{"formula": "SiO2 on Si0.75Ge0.25(001) strained to Si", "case": "Si dangling bond (backed by two Si and one Ge, a model of the Pb1 centre) with added O near the interface, 1.0 Å into the Si0.75Ge0.25 from interface 1", "xc": "HSE06 hybrid DFT", "remark": "one site in one model; the passivant also bonds to other atoms; its rebonding leaves an atom further out short of a bond; its depth differs with its charge; this method missed its lab check", "isotropic Ge-73 hyperfine coupling of the atom with the most spin (charge state 0) [MHz]": -129.0}
{"formula": "interstitial O near the interface of HfO2 on Ge(001)", "case": "1.1 Å into the Ge from interface 1, the upper (001) face of Ge against HfO2, bonded to 2 Ge at charge +2, bonded to 1 Ge + 1 Hf at charge -2", "xc": "HSE06 hybrid DFT", "remark": "one site in one model; this method missed its lab check", "isotropic Ge-73 hyperfine coupling of the atom with the most spin (charge state +1) [MHz]": -202.5}
{"formula": "interstitial H near the interface of HfO2/SiO2 on Si0.5Ge0.5(001) strained to Si", "case": "1.3 Å into the amorphous SiO2 from interface 1, the upper (001) face of Si0.5Ge0.5 against SiO2, bonded to 1 Si at charge +1, bonded to 1 Si at charge -1", "xc": "HSE06 hybrid DFT", "remark": "one site in one model; its rebonding leaves an atom further out short of a bond; this method missed its lab check", "isotropic Ge-73 hyperfine coupling of the atom with the most spin (charge state 0) [MHz]": -103.8}
{"formula": "regular near-interface Ge-Ge bond in a nitrided-GeO₂/Ge(001) stack", "case": "1.1 Å into the Ge from interface 2, at a site bonded to 3 Ge + 1 N", "xc": "HSE06 hybrid DFT", "remark": "one site in one model; its rebonding leaves an atom further out short of a bond; this method missed its lab check", "isotropic Ge-73 hyperfine coupling of the atom with the most spin (charge state +1) [MHz]": -367.2}